{"formula": "Y3Sc5O4", "sg": "C2", "xc": "LDA", "remark": "doubtful: it includes the strain energy of another functional's geometry", "E_f [eV per atom]": -2.22}
{"formula": "B8 BaO", "case": "(11-20) plane strained biaxially by -2%", "experimental value": "unstrained BaO (phase not stated): band gap 3.98 eV (2 K, direct, at X)", "xc": "sX-LDA", "calculated energy gap [eV]": 3.51}
{"formula": "IMgS2Sb", "sg": "C2/m, #12", "xc": "PET-OMat-S (machine-learned potential)", "shear modulus (VRH average) [GPa]": 18.84, "isotropic Young's modulus in the Voigt–Reuss–Hill (VRH) scheme [GPa]": 45.88, "max. Γ phonon freq. (computed cell) [1/cm]": 324.9, "Poisson's ratio ν_H in the Hill approximation": 0.217, "longitudinal wave velocity of the polycrystalline aggregate [km s⁻¹]": 3.485, "isotropic aggregate V_S [km s⁻¹]": 2.094}
{"formula": "AsRhSr", "sg": "P63/mmc, #194", "xc": "r2SCAN", "calculated energy gap [eV]": 0.00}
{"formula": "LuSbTeY", "sg": "C2/m, #12", "xc": "HISS", "calculated energy gap [eV]": 0.00}
{"formula": "Cd2GeP4Sn", "sg": "I-4, #82", "case": "under biaxial strain of +3.6% in the (100) plane, other dimensions fixed", "xc": "HSE06", "mean nearest-neighbour distance [Å]": 2.475, "minimum distance from Sn to its nearest neighbors [Å]": 2.565, "distance from Sn to its farthest first-shell neighbor [Å]": 2.573}
{"formula": "1T-CrTe2", "xc": "PBEsol+DMFT", "maximum long-time d-shell magnetic moment in the paramagnetic phase [Bohr magnetons]": 3.179, "highest instantaneous on-site magnetic moment of the d electrons [Bohr magnetons]": 3.434}
{"formula": "Co2LaLuSi2", "sg": "Imma, #74", "xc": "rMS-RPBEl", "remark": "doubtful: so small a gap may close between the k-points", "calculated energy gap [eV]": 0.05}
{"formula": "NbP2Ta", "sg": "Pmm2, #25", "case": "(010) plane strained biaxially by +0.75%", "xc": "r2SCAN", "lowest optical phonon frequency at Γ (imaginary shown as negative) [1/cm]": 82.63}
{"formula": "Br4K2Sn", "sg": "C2/m, #12", "xc": "GW (G₀W₀@PBEsol)", "calculated energy gap [eV]": 3.82}
{"formula": "LaRuZnB2", "sg": "I-4m2", "xc": "HSE06", "calculated energy gap [eV]": 0.00}
{"formula": "CaCu2S3SeSi", "sg": "Cm, #8", "xc": "r2SCAN", "electron effective mass m* [m_e]": 0.38}
{"formula": "AgAl5Ga", "sg": "P4/mmm, #123", "xc": "HSE06", "lowest optical phonon frequency at Γ (imaginary shown as negative) [1/cm]": 75.16}
{"formula": "Ag2HgS3SeSn", "sg": "Cm, #8", "xc": "r2SCAN", "max. Γ phonon freq. (computed cell) [1/cm]": 329.7, "ΔH_mix relative to Ag2HgSnS4 (I-42m) and Ag2HgSnSe4 (I-42m) [meV atom⁻¹]": 0.830}
{"formula": "Ag3AsS4", "sg": "I-42m", "xc": "SevenNet-0 (machine-learned potential)", "lowest optical phonon frequency at Γ (imaginary shown as negative) [1/cm]": 16.25}
{"formula": "Al4RhRu3", "sg": "Cmmm, #65", "xc": "r2SCAN", "intrinsic resistivity at 300 K [μΩ cm]": 8.5}